According to DFT-r2SCAN, the (211) surface of V3Te in Pm-3n has a specific surface energy of 1.8 J/m^2.

According to DFT-r2SCAN, the (110) surface of HfCuGe2 in P4/nmm has a specific surface energy of 1.6 J/m^2.

At the DFT-r2SCAN level, SrNd2Al2O7 (101) in I4/mmm shows a specific surface energy of 1.5 J/m^2.

According to DFT-r2SCAN, the (10-14) surface of Hf2Mn3Ir in R-3m has a specific surface energy of 2.3 J/m^2.

At the r²SCAN+rVV10 level, EuZn2Sn2 (103) in P4/nmm shows a specific surface energy of 0.8 J/m^2.

At the DFT-r2SCAN level, ordered SrSe0.5S0.5 (10-14) in R-3m shows a specific surface energy of 0.4 J/m^2.

According to DFT-r2SCAN, BaPb(BO3)2 (01-12) in R-3 has a specific surface energy of 0.7 J/m^2.

At the r²SCAN+rVV10 level, the (110) surface of Sm3Au3Bi4 in I-43d (another cut) (remark: may be polar) shows a specific surface energy of 1.1 J/m^2.

At the DFT-r2SCAN level, the (100) surface of La2Pd3Au4 in Fmmm shows a specific surface energy of 1.1 J/m^2.

At the DFT-r2SCAN level, Ag16Cu8PdO4(PO4)7 (001) in P1 shows a specific surface energy of 0.4 J/m^2.

At the DFT-r2SCAN level, UPt2Zn4 (301) in P42/mnm shows a specific surface energy of 1.3 J/m^2.

At the r²SCAN+rVV10 level, AuGeTe (010) in Pmn21 shows a specific surface energy of 0.2 J/m^2.